Simulation summary

When the (10-10) facet of manganese zinc oxide (Mn2ZnO6) (space group No. 162) (12.4 Å film) is calculated with PBEsol, the surface energy per unit area is 0.33 J m⁻².
We ran optB86b-vdW on the (001) facet of β-LiSn (17.1 Å film) (remark: doubtful: it includes the strain energy of another functional's geometry) and found that its surface energy per unit area is 0.77 J m⁻².
We ran HSE06 on the (11-20) facet of MgCdSTe (space group No. 160) (10.8 Å film) and found that its surface energy per unit area is 0.26 J m⁻².
We ran PBEsol on the (10-10) facet of hcp Sn (space group No. 194) (11.7 Å film) and found that its surface energy per unit area is 0.42 J m⁻². In the lab, Sn (phase not stated) shows a mean surface energy of 0.68 J/m² (at melting point).
When the (110) surface of ZrAuGa (space group Pnma) (3.4 Å film) is calculated with HSEsol+SOC (remark: doubtful: it includes the strain energy of another functional's geometry), the surface energy per unit area is 1.86 J m⁻².
We ran r²SCAN on the (110) surface of Y2ZnAl (space group Fm-3m) (12.6 Å film) and found that its surface energy per unit area is 1.22 J m⁻².
When the (010) facet of yttrium ruthenium silicide (YRuSi) (space group No. 62) (4.3 Å film) is calculated with PET-OMat-S (machine-learned potential), the surface energy per unit area is 1.38 J m⁻².
We ran PBEsol on the (10-11) facet of gold indium antimonide (Au4In2Sb) (space group No. 166) (15.6 Å film) and found that its surface energy per unit area is 0.52 J m⁻².
When the (10-10) facet of Sc-Pt-Ga compound Sc3PtGa5 (space group No. 189) (17.2 Å film) is calculated with HSE06 (remark: doubtful: it includes the strain energy of another functional's geometry), the surface energy per unit area is 1.62 J m⁻².
When the (001) facet of Co-Ni compound Co5Ni2 (space group No. 12) (5.4 Å film) is calculated with PET-OMat-S (machine-learned potential), the surface energy per unit area is 2.60 J m⁻².
When the (100) surface of Pb3Sn2Se2Te3 (space group C2/m) (12.7 Å film) is calculated with HSE06 (remark: doubtful: it includes the strain energy of another functional's geometry), the surface energy per unit area is 0.31 J m⁻².
We ran optB88-vdW on the (010) facet of InGa2P2Sb (space group No. 44) (6.2 Å film) (remark: doubtful: it includes the strain energy of another functional's geometry) and found that its surface energy per unit area is 0.71 J m⁻².
We ran N12 on the (100) facet of yttrium copper arsenide (YCu4As2) (space group No. 136) (11.0 Å film) (remark: doubtful: it includes the strain energy of another functional's geometry) and found that its surface energy per unit area is 1.18 J m⁻².
We ran r²SCAN on the (110) surface of Ti3CoZn2 (space group P4/mmm) (8.5 Å film) (remark: doubtful: the reference from which the result counts may be unsound) and found that its surface energy per unit area is 1.69 J m⁻².
When the (11-20) facet of InAl4As4Sb (space group No. 160) (6.2 Å film) is calculated with r2SCAN+SOC (remark: doubtful: it includes the strain energy of another functional's geometry), the surface energy per unit area is 0.74 J m⁻².
When the (010) facet of magnesium cadmium mercury sulfide (MgCdHgS3) (space group No. 44) (8.2 Å film) is calculated with r2SCAN+rVV10+SOC (remark: doubtful: it includes the strain energy of another functional's geometry), the surface energy per unit area is 0.55 J m⁻².